Computed values

Within r2SCAN meta-GGA, Rb2Sc2F4Br3Cl (I4mm) (remark: doubtful) is found to have a m_e* of 1.75 m₀.
TaSbO5 (P4/nmm) was studied in rMS-RPBEl (remark: doubtful), where its hole effective mass (harmonic mean over directions) equals 2.288 m₀.
Sc2CS (R-3m) was studied in DFT (PBEsol), where its DOS within ~0.2 eV of E_F equals 0.076 states/eV per atom, its directionally averaged bare plasma frequency equals 1.830 eV, its ħω_p,ab equals 1.923 eV, its direction-averaged ρλ equals 78.12 10⁻¹⁶ Ω m² and its bulk resistivity × MFP, basal plane equals 71.64 10⁻¹⁶ Ω m².
K2Na2MgZn3P4 (Fmm2) (+2% [100] uniaxial strain) was studied in r2SCAN meta-GGA, where its lowest Γ-point phonon frequency excluding acoustic modes (imaginary reported as negative) equals 93.52 cm^-1.
Within optB88-vdW, MoCo5 (P-62m) is found to have an enthalpy of formation of 0.00 eV/atom.
RbAgZnS2 (C2/c) was studied in PET-OMat-S (machine-learned potential), where its enthalpy of formation equals -0.71 eV/atom.
K2Ag2TiSe4 (C222) was studied in r2SCAN+rVV10, where its hole effective mass (harmonic mean over directions) equals 0.695 m₀.
Within r2SCAN+SOC, Pt2AgAu (P2/m) (+1% equibiaxial strain in (001)) is found to have an atomic volume of 16.3 Å^3/atom.
Within r2SCAN meta-GGA, MgZn2Te3 (P3m1) (on the lattice of MgCd2Te3) is found to have an average nearest-neighbor distance ⟨d_NN⟩ of 2.782 angstrom and a mean distance between the zinc site and the 4 closest atoms of 2.797 angstrom.
Within HSE06 hybrid DFT, CuGe2P3 (Imm2) (remark: doubtful) is found to have a theoretical direct band gap of 0.643 eV. Experimentally, CuGe2P3 (E1, F-43m) has an optical gap of 0.9 eV (powder, 300 K, diffuse reflection).
In2Al4Se5S (Cm) was studied in rVV10, where its m_e* equals 0.27 m₀.
WNbFe (Imma) was studied in DFT (PBEsol), where its lowest Γ-point phonon frequency excluding acoustic modes (imaginary reported as negative) equals 30.81 cm^-1.
Within r2SCAN meta-GGA, SnGe2Si5 (P-42m) (-1% [001] uniaxial strain) is found to have an average transverse strain of 0.277 %.
Within r2SCAN meta-GGA, Mg2Cd3S5 (Imm2) (+1% equibiaxial strain in (100)) is found to have an energy relative to the unstrained structure of 1.421 meV atom⁻¹ and an average in-plane normal stress (+ tensile, − compressive) of 0.938 GPa.
Within DFT (PBEsol), ScPt6Cu (P4/mmm) is found to have an elastic tensor component C33 of 336.6 GPa, an elastic tensor component C44 of 122.4 GPa, a Voigt-Reuss-Hill Poisson ratio ν_VRH of 0.323, a longitudinal sound velocity v_l (polycrystalline) of 4.545 km s⁻¹, a polycrystalline shear wave velocity of 2.325 km s⁻¹ and a θ_D from the mean sound velocity of 315.8 K.
Within RPA@r2SCAN, NaGaSe2O8 (C2/m) is found to have an enthalpy of formation of -1.26 eV/atom.
Within r2SCAN meta-GGA, chalcopyrite ZnGeAs2 (I-42d) is found to have a density ρ of 5.297 g/cm3, an average nearest-neighbor distance ⟨d_NN⟩ of 2.446 angstrom, a cell parameter a of 5.675 angstrom, a unit cell dimension c of 11.21 angstrom and a mean distance between the arsenic site and the 4 closest atoms of 2.447 angstrom. Measurements on it find a density of 5.32 g/cm³ (chalcopyrite) and a = 5.67 Å (chalcopyrite, X-ray diffraction).
CdZn3S3Se (Pmm2) was studied in PBEsol+D3(BJ)-ATM, where its enthalpy of formation equals -0.75 eV/atom.
CsSbI6 (R-3m) was studied in r2SCAN meta-GGA, where its atomic volume equals 45.4 Å^3/atom.
Within DFT-LDA, NiAu2AgIn (P3m1) (remark: doubtful: it includes the strain energy of another functional's geometry) is found to have an enthalpy of formation of 0.03 eV/atom.
beta-Ge3N4 (P6_3/m) was studied in r2SCAN meta-GGA, where its static k value equals 9.3. Experiment gives Ge3N4 (phase not stated) a static permittivity of 6.5 (film).
Pd4Ge (Cmmm) was studied in DFT (PBEsol), where its θ_D from the mean sound velocity equals 303.9 K.
Within DFT-LDA, Rb2TlCO3F (P2_1/m) is found to have a m_e* of 0.78 m₀.
Within MS-PBEl, Al2B4As5P (Cm) (remark: doubtful: it includes the strain energy of another functional's geometry) is found to have a formation energy referenced to the P3m1 phases of AlB2As3 and AlB2P3 of 14.56 meV atom⁻¹.
BaAl2AgGe (I4mm) was studied in DFT (PBEsol), where its atomic volume equals 22.0 Å^3/atom.
Within vdW-DF2, BaScCuSe3 (Cmcm) is found to have a m_e* of 0.73 m₀.
Within MACE-MPA-0 (machine-learned potential), NiWO4 (P2/c) (-0.75% equibiaxial strain in (010)) (remark: not the ground state) is found to have an energy relative to the unstrained structure of 1.039 meV atom⁻¹ and an average in-plane normal stress (+ tensile, − compressive) of -1.988 GPa.
Within DFT (PBEsol), Al4NP2As (Pm) is found to have a polycrystalline shear modulus in the Voigt-Reuss-Hill approximation of 47.54 GPa, a VRH Young's modulus of 122.3 GPa, a Voigt-Reuss-Hill Poisson ratio ν_VRH of 0.286, a H_V (empirical estimate) of 7.178 GPa, a longitudinal sound velocity v_l (polycrystalline) of 7.271 km s⁻¹ and a polycrystalline shear wave velocity of 3.981 km s⁻¹.
SrAlZn2Si2 (P-3m1) (cell parameters taken from SrMgZn2Si2) was studied in DFT (PBEsol), where its DOS within ~0.2 eV of E_F equals 0.288 states/eV per atom, its directionally averaged bare plasma frequency equals 5.948 eV, its ħω_p,ab equals 7.073 eV, its intraband plasma energy for polarisation parallel to the c axis equals 2.468 eV, its direction-averaged ρλ equals 15.53 10⁻¹⁶ Ω m² and its bulk resistivity × MFP, basal plane equals 11.43 10⁻¹⁶ Ω m².
Within PET-OMat-S (machine-learned potential), TiRuAl2 (F-43m) is found to have a lowest Γ-point phonon frequency excluding acoustic modes (imaginary reported as negative) of 177.7 cm^-1, an average lattice thermal conductivity at room temperature of 9.884 W/(m·K) and a κ_l,avg (300 K, no isotope scattering) of 10.09 W/(m·K).
Mo3SSe3Te2 (P3m1) (cell parameters taken from Zr3SSe3Te2) was studied in r2SCAN+rVV10, where its lowest Γ-point phonon frequency excluding acoustic modes (imaginary reported as negative) equals 10.83 cm^-1.
Cs3OI (Pm-3m) (cell parameters taken from Rb3OI) was studied in N12 (remark: without LO-TO splitting), where its highest phonon wavenumber at q = 0 (without LO–TO splitting) equals 117 cm^-1.